Computed values

rutile GeO2 (P42/mnm), vacancy of Ge next to interstitial H, charge -2, spin 1/2, about Cs symmetry, nucleus: Ge with 6 O at 1.77 to 1.96 Å, 4.34 Å from the atom with the most spin by PBEsol on HSE06 geometries → ⁷³Ge quadrupolar coupling constant 19.7 MHz, spin density integrated over the atom's Voronoi cell -0.001 electrons
the gas-phase dissociative electron attachment e⁻ + B(allyl)Me2 → B(allyl)Me⁻ + CH3 by ωB97M-V//ωB97X-D3(BJ) (remark: not checked against measurements) → 0 K thermochemical threshold energy 2.54 eV
gaseous TiHF3, name: trifluorohydridotitanium by ωB97M-V//ωB97X-D3(BJ) → E(cation, rearranged minimum) − E(cation, neutral geometry) -3.29 eV, anion relaxation energy (E_relaxed − E_neutral geometry) -0.71 eV
a single W adatom on Mo(110) with In in a quarter of its top layer by transition-state theory on RPBE with r²SCAN+rVV10's prefactor (remark: not checked against measurements; the added element's arrangement is assumed; the prefactor is assumed, and may be tenfold off) → single-path rate of place exchange between adatom and surface atom at 25 °C 7.8e-23 s⁻¹, single-path rate of place exchange between adatom and surface atom at 100 °C 8.6e-16 s⁻¹, single-path rate of place exchange between adatom and surface atom at 250 °C 9.2e-08 s⁻¹, single-path rate of place exchange between adatom and surface atom at 400 °C 0.0026 s⁻¹
low-density amorphous InGaZnO4 (5.53 g/cm³), Ga atom (bonded to 4 O; 3.15 Å from the defect) at an O vacancy (charge 0; the missing O was bonded to 2 In, 1 Ga and 1 Zn; nearest metals Ga at 1.4 Å, Zn at 1.6 Å, In at 2.5 Å, In at 2.9 Å and Ga at 3.1 Å) by DFT (r2SCAN) (remark: such values missed their lab check; a learned potential made the glass; the sign means little, as η is near 1) → ⁷¹Ga QCC (C_Q) -25.5 MHz, EFG asymmetry parameter η 0.92
isolated neutral K–Pd atom pair, lowest electronic state found, the interaction energy over the bare nuclei's repulsion by scalar-relativistic r²SCAN (remark: not checked against measurements) → screening function Φ(R = 1.2 Å) 0.00445, screening function Φ(R = 1.3 Å) 0.00305, screening function Φ(R = 1.4 Å) 0.00203, screening function Φ(R = 1.5 Å) 0.00130, screening function Φ(R = 1.6 Å) 0.000794, screening function Φ(R = 1.8 Å) 0.000204
α-cristobalite SiO2(101) with 4.9 single silanols per nm², band of the O-H stretch of OH bonded to Si (2 modes per cell) at the reacting site before the step O-H* + Ru(EtCp)(dmpd) → O-Ru(EtCp)* + Hdmpd (dmpd = 2,4-dimethylpentadienyl), 1.6 nm² cell by DFT-PBEsol (remark: not checked against measurements) → IR band intensity per simulation cell (electric field along the surface normal) 3.4 km/mol
one F atom on free-standing monolayer 1H-MoS2 with O in place of one S of the upper face, at the transition state for passing through by RPBE-D3(0) on r²SCAN+rVV10 geometries → net spin magnetisation 1 μB
tetragonal tungsten disilicide (I4/mmm, #139), unsupported 0.78-nm-thick nanosheet with (001) faces, made, 6 atomic layers, both faces Si-terminated and cut 1.29 Å above the next W layer, 300 K, current along [110] by DFT (r2SCAN) (remark: not checked against measurements) → ballistic electrical conductance per unit transverse length 4.23 G₀/nm, G_ballistic/A 0.420 ×10¹⁵ S/m², (G_bal/A)/(G_bal/A)_bulk 3.20, electrical conductivity normalized to the bulk value for the same constant relaxation time 2.03
the reaction Al(CH3CH(CH2)CH3)* → Al* + CH3CH(CH2)CH3* on Al-terminated γ-TiAl(110) by harmonic transition-state theory on rev-vdW-DF2 (remark: this method missed its lab check on barriers) → log10 of the forward rate coefficient in s⁻¹ at 200 °C -0.1, log10 of the forward rate coefficient in s⁻¹ at 300 °C 2.2, log10 of the forward rate coefficient in s⁻¹ at 400 °C 3.8, 300 °C reverse rate constant per site at unit coverages, log10(k/s⁻¹) 11.2
OH-terminated α-Al2O3(0001) with 15.3 bridging OH nm⁻², band of the C-C stretch of CH bonded to two C (mixed with the antisymmetric deformation of CH3 bonded to C; the lower in wavenumber of 2 such; one mode per cell) at the reacting site after the step O-H* + Hf(MeCp)2Me(OMe) → O-Hf(MeCp)2(OMe)* + CH4, 1.4 nm² cell by rev-vdW-DF2 (remark: not checked against measurements; the product may have lower forms) → IR band intensity per simulation cell (electric field along the surface normal) 0.0 km/mol
SiO2 on Si(001) (model 2), Si dangling bond (backed by three Si, a model of the Pb1 centre) near the interface, 1.1 Å into the Si from interface 2, total charge 0, reaction: Si-H → H in one of that atom's back bonds by HISS (remark: one path at one site in one model; the bonds that change differ from those named; an end point may not be fully relaxed; the same calculation in HSE06 missed its lab check) → reaction energy, ΔE 1.54 eV
gas-phase reaction Ru(chd)(CO)2 + HOSiH2OSiH2OH → RuH(OSiH2OSiH2OH)(chd)(CO)2, second reactant: a molecular model of a pair of neighbouring silanols; surface modeled: silica; chd: 1,3-cyclohexadiene by ωB97M-V//ωB97X-D3(BJ) → Eckart transmission coefficient for the highest-energy transition state at 100 °C 3, Eckart transmission coefficient for the highest-energy transition state at 200 °C 1.9, Eckart transmission coefficient for the highest-energy transition state at 300 °C 1.5, Eckart transmission coefficient for the highest-energy transition state at 400 °C 1.4
beta-Si3N4 (P63/m), Mg on Si's site next to Si on N's site, charge +1, Cs symmetry, atom: the defect's Si, with 3 N as neighbours by DFT (r2SCAN) → highest single-atom vibrational wavenumber with all other atoms frozen 422 cm-1, middle principal Einstein frequency of the atom with the rest of the lattice held fixed 380 cm-1, Einstein wavenumber along the softest principal axis (all other atoms fixed) 255 cm-1
aqueous cleavage of the Si-H bond of Si(SiH3)(PH2)(OH)-H (a cluster model of silicon with phosphorus) by OH⁻, 3 further explicit waters, etchant at 1 mol/L, associative path by DLPNO-CCSD(T)/CBS//B3LYP-D4 plus ωB97M-V/SMD solvation (remark: this method missed its lab check) → largest free energy barrier at 25 °C measured from the reactants or any preceding minimum 65.2 kJ mol⁻¹, per-bond log10 TST rate (rate in s⁻¹) for 1 M etchant at T = 25 °C 1.4
rock salt indium monotelluride, r2SCAN structure by r²SCAN+SOC (remark: without dispersion, so weakly bound layers or chains may lie too far apart) → average carrier speed at the Fermi level 10.7 ×10⁵ m/s
gas-phase reaction InMe3(PH3) → InMe3 + PH3 by ωB97M(2)//PBE0-D3(BJ) (remark: this method missed its lab check) → BDE at 298 K 29.9 kJ mol⁻¹
clean (001) surface of C54-TiSi2, reaction Hf(NO3)4 → HfN3O10* + NO2* (in which further bonds part too), 1.57 nm² cell by rev-vdW-DF2//r²SCAN+rVV10 (remark: not checked against measurements; a structure isn't fully relaxed; other bonds change too; the slab has a lower form) → ΔE_rxn (separated reactants → adsorbed products, surface annealed) -9.49 eV
H-terminated Si(100)-(2×1), one H per surface dimer atom, reaction Mo(cht)(CO)3 → Mo(cht)(CO)2* + CO (Mo(cht)(CO)3 = tricarbonyl(cycloheptatriene)molybdenum), 1.18 nm² cell, gas at 10 Pa by transition-state theory on optB88-vdW//r²SCAN+rVV10 (remark: r2SCAN+rVV10 missed its lab check on sticking probabilities; with estimated vibrations) → Arrhenius E_a of the reaction from the adsorbed state at 250 °C 1.48 eV, log10 of the surface reaction rate constant relative to the adsorbed state, k in s⁻¹, T = 250 °C -1.2, log10(k_rev/s⁻¹) at 250 °C 8.0, log10 of the reaction probability at 250 °C -13.2
monoclinic ZrO2, space group P21/c, with Sc on 12.5% and Nb on 12.5% of cation sites, stress-free, one quasi-random Zr24Sc4Nb4O64 cell by r²SCAN+rVV10 → monoclinic angle β 99.1 °, cell volume normalized per cation site 34.42 Å3
reaction Me-amd* → CH3CNCH3* + CH3N* on Al-terminated RuAl(100), Me-amd: N,N'-dimethylacetamidinate by RPBE//rev-vdW-DF2 → reaction barrier measured from the adsorbed reactant 1.40 eV
tetragonal Au2Be (I4/mmm, #139), r2SCAN structure by r²SCAN + Boltzmann transport with a constant mean free path (remark: this method missed its lab check; the mean Hall coefficient's sign depends on the scattering that is assumed; the bands' parts of the mean Hall coefficient nearly cancel, so unequal scattering could change even its sign) → low-field Hall coefficient R_0 for H ∥ a at T = 295 K -0.441 ×10⁻¹⁰ m³/C, low-field ordinary R_H (295 K, H ∥ c) 0.309 ×10⁻¹⁰ m³/C, direction-averaged ordinary low-field Hall coefficient R_H at 295 K (negative for electrons) -0.191 ×10⁻¹⁰ m³/C
bare (001)-oriented C54 TiSi2 compared to amorphous HfO2 having 6.7 OH sites per square nanometer, initial uptake of MoO2Cl2 after the inhibitor 3-hexyne (100 Pa; a layer with a one-molecule gap in each cell wherever it stays), precursor at 10 Pa by transition-state theory on r²SCAN+rVV10 (no better than guessing on published processes) (remark: this method missed its lab check on sticking probabilities; first steps on ideal surfaces, not a film's selectivity; one patch of a glass that a learned potential made; the slab has a lower form; this approach missed its lab check on selectivity; uptake on TiSi2(001) may be too high) → log₁₀ of the uptake selectivity ratio, TiSi2(001) over HfO2, at 250 °C 0.0, log₁₀ of the uptake selectivity ratio, TiSi2(001) over HfO2, at 400 °C 0.0, log₁₀ of the uptake selectivity ratio, TiSi2(001) over HfO2, at 550 °C 0.0
amorphous 3:1:2 indium-gallium-zinc oxide, Ga atom (bonded to 4 O; 3.03 Å from the defect) at interstitial H (charge -1; as a hydroxyl; nearest metals Zn at 2.4 Å, Zn at 2.4 Å, In at 2.6 Å, In at 2.7 Å and In at 2.9 Å) by DFT (r2SCAN) (remark: such values missed their lab check; a learned potential made the glass; the structure isn't a minimum in HSE06; it may ionize in a larger cell; metals trap two of the electrons, and in HSE06 such forms are almost never as stable as charge +1; includes a lasting rearrangement of the glass; the sign means little, as η is near 1) → ⁷¹Ga QCC (C_Q) -11.3 MHz, EFG asymmetry parameter η 0.98
hydrolytic B-O cleavage of B(OH)F-OSi(OH)3 (a cluster representing borosilicate glass) by liquid water, 3 further explicit waters, in pure water, associative path by ωB97M-V/C-PCM//B3LYP-D4 (remark: this method missed its lab check) → largest free energy barrier at 25 °C measured from the reactants or any preceding minimum 30.1 kJ mol⁻¹, common logarithm of the transition-state theory (TST) rate per bond per second in pure water at 25 °C 7.5
SiHF2(a) → SiF2(a) + H(a) on the Rh(111) facet by harmonic transition-state theory on rev-vdW-DF2 (remark: this method missed its lab check on barriers; the saddle is mainly another motion than the bond's breaking) → log10 of the forward rate coefficient in s⁻¹ at 200 °C 12.1, log10 of the forward rate coefficient in s⁻¹ at 300 °C 12.1, log10 of the forward rate coefficient in s⁻¹ at 400 °C 12.1, 300 °C reverse rate constant per site at unit coverages, log10(k/s⁻¹) 3.1
gas-phase ion-pair formation e⁻ + MoCl(NMe2) → Mo(NMe2)⁺ + Cl⁻ + e⁻ by CCSD(T)//ωB97X-D3(BJ) (remark: not checked against measurements) → 0 K thermochemical threshold energy 7.18 eV
gaseous Ni(EtCp)F, name: (ethylcyclopentadienyl)fluoronickel by ωB97M-V without VV10//ωB97X-D3(BJ) (remark: not checked against measurements) → mean static electronic polarisability 14.6 Å3
gas-phase ion-pair formation e⁻ + GeH(OMe) → Ge(OMe)⁺ + H⁻ + e⁻ by B2GP-PLYP-D3(BJ)//ωB97X-D3(BJ) (remark: not checked against measurements) → 0 K thermochemical threshold energy 8.72 eV
free-standing (001) slab of monoclinic (P21/c) HfO2 with 6 cation layers, with 1 × (O added as a peroxide) on each face per 26 Å² cell by one-shot HSE06 on r²SCAN+rVV10 orbitals and geometries (remark: this method missed its lab check; the k-mesh can miss a band edge) → ionisation potential from the bulk valence band maximum averaged over the two faces 8.65 eV
polar orthorhombic (Pca21) ZrO2 with Y on 6.25% of the cation sites and compensating vacancies on 1.56% of the O sites, (001) film at -2% biaxial strain, one quasi-random Zr30Y2O63 cell by DFT (LDA) (remark: not checked against measurements) → mean static relative permittivity at constant strain 24.4, static relative permittivity ε_r along the film normal at constant strain 28.8, ⟨ε_∞⟩ 5.41, static relative permittivity ε_r along the long axis a at constant strain 19.9, ε_22(0), electronic plus ionic, at fixed strain 24.4, polar-axis (c) static dielectric constant, strain-clamped 28.8
reaction Ni(Me-amd)2* → Ni(Me-amd)* + Me-amd* on Ni/Si-terminated NiSi(111), Me-amd: N,N'-dimethylacetamidinate by r²SCAN+rVV10//rev-vdW-DF2 (remark: the same calculation in rev-vdW-DF2 missed its lab check) → reaction barrier measured from the adsorbed reactant 0.25 eV, E_TS relative to the gas-phase reactant -5.09 eV